Computed values

Formula & Space group & Theory & Result & observed \\
\hline
Na7Fe3O10 & C2/m & r2SCAN+U & E_form -1.57 eV per atom & - \\
AgRhF6 & P-1 & r2SCAN & calculated min. direct gap 0.20 eV & - \\
orthorhombic EuPdSn & Pnma, #62 & r2SCAN & net magnetic moment μ 0.00 μB/atom & - \\
hexagonal BeAl2O4 & P63mc, #186 & PBE0 & net magnetic moment μ 0.00 μB/atom & - \\
Rh2O3 & R-3c & r2SCAN+U & ρ 7.97 g/cm^3 & density = 8.2 g/cm³ (rhombohedral) \\
rhombohedral Ce2Mn2Fe15 & R-3m, #166 & PBE & maximum atomic magnetic moment μ_max 2.57 μ_B; magnetisation μ0M 1.25 T; magnitude of the spin polarization at the Fermi level 3 % & - \\
TlTe & I4/mcm & r2SCAN+rVV10 & ρ 8.46 g/cm^3; energy above the convex hull of competing phases -2 meV atom⁻¹; cohesive energy of the solid 2.70 eV per atom; DOS at the Fermi level 0.29 per eV per atom & density = 8.42 g/cm³ (tetragonal) \\
tetragonal LiCrVF6 & P42nm, #102 & r2SCAN & net magnetic moment μ 0.67 μB/atom & - \\
cubic Li3La3Bi4 & I-43d, #220 & r2SCAN+rVV10 & atomic volume 26.5 Å³/atom & - \\
CsTl3F4 & R3m & r2SCAN & E_form -2.11 eV per atom & - \\
Lu4BiO4Br & P-1 & HSE06 & calculated min. direct gap 1.91 eV & - \\
orthorhombic ordered Cs0.5Na0.5FeO2 & Pma2, #28 & PBE & atomic volume 17.3 Å³/atom & - \\